Calculated properties

BaSeO$_3$ (P2$_1$/m) by r²SCAN+rVV10 → crystal density 5.14 g/cm^3, energy above the convex hull of competing phases -142 meV/atom, E$_{coh}$ 4.82 eV atom⁻¹
NaRhO$_2$ (P6$_3$/mmc) by r²SCAN+rVV10 → crystal density 6.10 g/cm^3, energy above the convex hull of competing phases 23 meV/atom, E$_{coh}$ 4.53 eV atom⁻¹
La$_2$Mn$_2$O$_3$Se$_2$ (I4/mmm) by r²SCAN → crystal density 6.09 g/cm^3, energy above the convex hull of competing phases -5 meV/atom, E$_{coh}$ 5.64 eV atom⁻¹
CsRb$_2$Ho(PO$_4$)$_2$ (P-3m1) by r²SCAN → crystal density 4.75 g/cm^3, energy above the convex hull of competing phases -17 meV/atom
Ba$_3$Sc(CO$_3$)F$_7$ (Cmcm) by r²SCAN → crystal density 4.68 g/cm^3, energy above the convex hull of competing phases -1 meV/atom, E$_{coh}$ 5.82 eV atom⁻¹
andalusite-type Al$_2$GeO$_5$ by r²SCAN → crystal density 3.79 g/cm^3, energy above the convex hull of competing phases 22 meV/atom, E$_{coh}$ 5.90 eV atom⁻¹
TiVB4 (P6/mmm) by r²SCAN → crystal density 4.84 g/cm^3, energy above the convex hull of competing phases 4 meV/atom, E$_{coh}$ 6.63 eV atom⁻¹, electronic DOS g(E$_F$) 0.31 per eV per atom
C$_6$Te$_2$F$_{12}$ (P2$_1$/c) by r²SCAN → crystal density 3.08 g/cm^3, energy above the convex hull of competing phases 318 meV/atom, E$_{coh}$ 4.34 eV atom⁻¹